DFT results

Calculations on Na₃Ce₂ScSe₆ (No. 12) with r2SCAN+rVV10 yield a calculated band gap of 0.7 eV.
With HSE06, we obtain for Ba3AsN (Pm-3m) a calculated band gap of 0.6 eV.